When the decomposition of SiH3Cl* to SiH3* + Cl* over silicon-terminated tetragonal MoSi2(112) with preadsorbed bromine (6.5 atoms/nm²) (periodic surface cell of 1.24 square nanometres) is calculated with rev-vdW-DF2 (remark: this method missed its lab check on clean surfaces' barriers; the surface itself rearranges; the layer has a lower arrangement that the search missed; the barrier may be too high, as the path starts above the reactants' lowest state; the layer rearranges into a higher form than its reference, and a lower one may exist), the forward activation barrier from the adsorbed reactant is 2.02 eV.